{"compound": "cubic PuRh₃", "space_group": "Pm3̄m", "system": "neutral vacancy on the Pu sublattice (VPu), 32-atom cell", "method": "PBEsol", "largest atomic spin magnetic moment [Bohr magnetons]": 3.925}
{"compound": "monoclinic Hf₂Zr₂VSe₁₀", "space_group": "C2/m", "method": "HSE06+D3(BJ)", "largest atomic spin magnetic moment [Bohr magnetons]": 1.598}